DFT results

Cs₃AgF₄ (Immm) was studied in LDA, where its ΔEf equals -2.40 eV/atom.
IrAgCuGa (F4̄3m) was studied in HSE06, where its mean density of states in a window of roughly ±0.2 eV centred on EF equals 0.298 states/eV per atom and its average vF equals 9.242 10⁵ m/s.
Heusler FeCo2Ge (Fm-3m) was studied in PET-OMat-S (machine-learned potential) (remark: without LO-TO splitting), where its highest Γ-point phonon frequency equals 234 1/cm.
Within SG4, WMo5 (C2/m) is found to have a volume of 15.4 Å3/atom.
SrRhSn (P4/nmm) (uniaxial strain ε = +3% along [110]) was studied in r2SCAN (remark: without LO-TO splitting), where its highest Γ-point phonon frequency equals 185 1/cm.
GeTeH₂ (Cm) was studied in HSE06, where its theoretical Eg (direct) equals 2.731 eV.
Within PBEsol, MgPtTe (F4̄3m) is found to have a ΔEf of -0.65 eV/atom.
Within SevenNet-0 (machine-learned potential), KSnO₃ (P4mm) is found to have a wavenumber of the lowest-lying optical phonon at the Brillouin zone centre (negative if imaginary) of 83.48 1/cm.
Within CAM-B3LYP+SOC, Al4PAsSb2 (R3m) is found to have a wavenumber of the lowest-lying optical phonon at the Brillouin zone centre (negative if imaginary) of 54.56 1/cm.
Within MS0, L12 CrPd₃ (uniaxial strain ε = -1% along [001]) is found to have a mean density of states in a window of roughly ±0.4 eV centred on EF of 1.034 states/eV per atom, a maximum spin magnetic moment on a single atom of 3.347 μB, a ΔE vs. the undeformed cell of 0.481 meV/atom and a σ (uniaxial, tension positive) of -1.134 GPa.
AgGeTaO5 (C2/c) was studied in MACE-MPA-0 (machine-learned potential) (remark: without LO-TO splitting), where its highest Γ-point phonon frequency equals 875 1/cm.
Within MS1, Ti₃Co₂Cu (P3̄m1) (remark: doubtful: it includes the strain energy of another functional's geometry) is found to have a ΔEf of -0.43 eV/atom.